CsCuHg₅As₄Te₄Se₈ (space group I4̄) | r²SCAN+rVV10 | density 6.35 g/cc | energy above the lowest-energy combination of other phases 12 meV atom⁻¹ | cohesive energy per atom 2.55 eV per atom